Calculated properties

trigonal Li<sub>2</sub>Cd<sub>2</sub>W<sub>2</sub>O<sub>9</sub> (space group P-3c1) was studied in HSEsol, where its calculated smallest valence-to-conduction band separation at the same k-point equals 3.91 eV, its calculated band gap in the presence of spin-orbit coupling equals 3.87 eV, its density equals 6.90 g/cm3 and its energy above the convex hull of competing phases equals 49 meV/atom.